gaseous Te(SH)2 (name: bis(sulfanyl)tellurium) was studied in binary-encounter-Bethe (BEB) theory on Hartree-Fock orbitals with an ωB97M-V threshold (remark: this method missed its lab check), where its peak total electron-impact ionization cross section equals 13.1 Å².

gaseous CoCp(CO)(thf) (name: carbonyl(cyclopentadienyl)(tetrahydrofuran)cobalt) was studied in binary-encounter-Bethe (BEB) theory on G0W0 levels//ωB97X-D3(BJ) (remark: not checked against measurements; a ground state's spin is unsure), where its peak total electron-impact ionization cross section equals 32.5 Å² and its electron energy at the peak of the ionization cross section equals 82 eV.